DFT results

Within MACE-MPA-0 (machine-learned potential), Mn2CuNiIn8 [P422] is found to have a G_Hill of 24.99 GPa, a Young's modulus (Voigt–Reuss–Hill average) of 65.35 GPa, a stiffness matrix element C11 of 89.03 GPa, a stiffness matrix element C12 of 46.73 GPa, a stiffness matrix element C13 of 41.43 GPa and a stiffness matrix element C33 of 75.18 GPa.
Within MACE-MPA-0 (machine-learned potential), HfZr2SiO8 [Amm2] is found to have an average volume per atom of 11 Å^3/atom.